Calculated properties

| formula | functional | minimum adsorbate–surface C–Co distance [Å] | minimum adsorbate–surface O–Co distance [Å] | r_max(C–C), adsorbate-internal bonds [Å] | C–O bond length in the adsorbate [Å] |
|---|---|---|---|---|---|
| CH3CH(CH2)OH on Co(0001) | rev-vdW-DF2 | 2.09 | 2.11 | 1.53 | 1.46 |